DFT results

crystal	space group	case	method	remark	density of states within about 0.2 eV of the Fermi energy [states/eV per atom]
Nb₂C (diniobium carbide)	Pnma	(100)-oriented surface, t_film = 5.4 Å	GGA-PBEsol	-	0.994
6R-tantalum disulfide	-	2D slab, 4L	GGA-PBE	-	0.546
ZrSi₂ (zirconium disilicide)	Cmcm	(001)-oriented surface, t_film = 5.5 Å	DFT-LDA	-	0.530
TiNbRu2	P4/mmm	(110) surface, 6.5 Å film	GGA-PBEsol	doubtful	0.777